Calculated properties

r²SCAN+rVV10//rev-vdW-DF2 run on elementary step Al(CH3)F* → Al(CH3)* + F* at the Al/Ru-terminated (110) surface of RuAl (remark: this method puts whole depositions too far uphill; the slab's lower magnetic state isn't used) finished: reaction energy relative to isolated adsorbed species, without coadsorbate interactions = 0.60 eV
HSE06-D3(BJ)//r²SCAN+rVV10 run on fluorinated α-Al2O3(0001) with 10.2 F/nm², ligand transfer F* + Al(CH3)3 → CH3* + AlF(CH3)2, which hands CH3 to a top Al atom (originally bonded to 2 O and 2 F; already with 2 CH3 in place of as many F), 1.37 nm^2 surface supercell (remark: not checked against measurements; other bonds change too; the product has a lower form; the starting surface has a lower form) finished: ΔE (separated reactants → separated products) = 3.00 eV, E_des(product) = 2.40 eV
r²SCAN+rVV10 run on (2×1) Si(001) at zero adsorbate coverage, reaction H2O(g) → OH* + H* (dissociative adsorption) at facing atoms of two dimer rows (bare Si and bare Si), slab area 2.36 nm² per cell (remark: not checked against measurements; a state with two lone dangling bonds may have a lower, spin-polarized form) finished: reaction energy ΔEr with respect to the isolated reactants = -2.57 eV
rev-vdW-DF2 run on CHCHCCHCCH(ads) → CHCCHCCHC(ads) + H(ads) on the Rh(100) surface (remark: not checked against measurements) finished: reaction energy relative to isolated adsorbed species, without coadsorbate interactions = 0.03 eV
RPBE//rev-vdW-DF2 run on step CH3OH* → CH3O* + H* on hfac-precovered Ir(111) (1.9 hfac/nm²), 1.61 nm² cell, hfac: hexafluoroacetylacetonate (remark: not checked against measurements) finished: reaction energy relative to isolated adsorbed species, without coadsorbate interactions = 0.23 eV
HSE06-D3(BJ)//r²SCAN+rVV10 run on clean m-HfO2(-111), etch step F2(g) → F (on 1 Hf) + F (on 2 Hf), with the surface's O-Hf and O-O formed, and Hf-O parted (F2 breaking its F-F bond), 1.31 nm^2 surface supercell (remark: not checked against measurements; other bonds change too) finished: reaction energy referenced to the separated reactants = -3.25 eV
optB88-vdW//rev-vdW-DF2 run on the reaction Ni(dmap)* + H* → Ni* + Hdmap* on Ni/Si-terminated NiSi(010) (axes b < a < c), Hdmap: 1-dimethylamino-2-propanol, dmap: 1-dimethylamino-2-propoxide (remark: this method puts whole depositions too far uphill) finished: reaction energy relative to isolated adsorbed species, without coadsorbate interactions = 1.58 eV
HSE06-D3(BJ)//r²SCAN+rVV10 with a CCSD(T) cluster correction run on beta-Si3N4 (0001) surface, 6.0 NH2/nm² + 6.0 NH/nm², reaction N-SiH2(NEt2)* + NH2 → N-SiH(NH2)(NEt2)* + H (ligand's substitution by a radical; following N-H* + SiH2(NEt2)2 → N-SiH2(NEt2)* + HNEt2; the grafted Si is bonded to one NH of the surface), periodic surface cell, 1.50 nm² (remark: not checked against measurements) finished: energy of the separated products relative to the separated reactants = -0.78 eV, E(adsorbed products) − E(separated reactants), before desorption = -0.77 eV, energy required to desorb the gaseous product = 0.00 eV